First-principles data

crystal; symmetry; case; functional; remark; result
trigonal W3MoS6Se2; P3m1; +3% [11-20] uniaxial strain, lateral dimensions fixed; GFN1-xTB (tight binding); -; electron effective mass 0.83 mₑ
cubic Cu; Fm-3m; biaxial ε_∥ = +2%, (001) plane; revPBE; doubtful: the differences between the cells may be largely numerical noise or rounding; D(E) averaged from about 0.2 eV below to about 0.2 eV above E_F 0.295 states/eV per atom
alpha-Sr2VO4; -; -; PBE; -; "D(E) averaged from about 0.2 eV below to about 0.2 eV above E_F 0.334 states/eV per atom; spin polarisation of the electronic states near the Fermi level 83.19 %; maximum spin magnetic moment on a single atom 0.622 μB"
trigonal InGaAlN3; P3m1; biaxial ε_∥ = +1.5%, (11-20) plane; PBE; -; "lattice parameter a 3.105 Å; cell parameter along the c axis 7.723 Å; ρ_calc 6.603 g cm⁻³; mean nearest-neighbour (NN) spacing 2.148 Å; smallest first-neighbour distance of indium 2.308 Å; maximum first-shell In–neighbour separation r_max 2.325 Å"
rhombohedral InAlPBi; R3m; biaxial ε_∥ = -4.5%, (0001) plane; PBEsol; -; strain along the (0001) plane normal 2.922 %
tetragonal SrGaNO2; P4/mmm; -; r2SCAN; -; D(E) averaged from about 0.2 eV below to about 0.2 eV above E_F 1.002 states/eV per atom
Ga2CS; R3m; -1% uniaxial strain along [0001]; MACE-MPA-0 (machine-learned potential); -; volume 16 Å³/atom
KBiHf2Se6; P4/mmm; -; LDA; doubtful: it includes the strain energy of another functional's geometry; formation energy -0.8 eV atom⁻¹